Calculated properties

Compound	System	Method	Remark	a_iso(¹⁷O) [MHz]	¹⁷O dipolar hyperfine coupling T (A∥ = a_iso + 2T) [MHz]	¹⁷O quadrupolar coupling constant CQ [MHz]	Site spin magnetisation (Voronoi-cell integration) [electrons]
baddeleyite-type hafnium oxide	S dopant on an O site complexed with a Ba dopant on a Hf site, charge -1, spin 1/2, on the O site with 3 Hf at a mean 2.08 Å, about C1 symmetry, nucleus: O with 3 Hf at 2.06 to 2.25 Å and 1 S at 2.31 Å, 2.31 Å from the atom with the most spin	DD-PBE0 on HSE06 geometries	this charge is never the stable one	-58.9	-48.3	-3.13	0.286